Computed values

BaCaCu2AsP (C2/m) | DFT-r2SCAN | average distance from the Cu site to its 3 nearest neighbors: 2.409 Å